1. Co3Sc3Ge2Si [P-62m]: r²SCAN energy of formation -0.70 eV/atom
2. PbRhLa [P-62m]: PBE net moment 0.00 μB/atom
3. NbSeI3 [C2/c]: HSE06 calculated band gap 1.53 eV
4. Ba2SbCl [R-3m]: HSEsol energy of formation -1.81 eV/atom
5. CuIrNdGe2 [P4/nmm]: PBE bulk modulus 118 GPa
6. TlGaTe2 [I4/mcm]: PBE net moment 0.00 μB/atom
7. Pd3Cu2F10 [P21/c]: r2SCANh net moment 0.13 μB/atom
8. TlSe-type InTlS2: r2SCAN+rVV10 shear modulus 16 GPa, Young's modulus 43 GPa